Calculated properties

When K$_{2}$In$_{2}$S$_{3}$Te [C2] (+2% biaxial strain in the (010) plane) is calculated with HSE, the mean atomic volume is 33.3 Å^3/atom.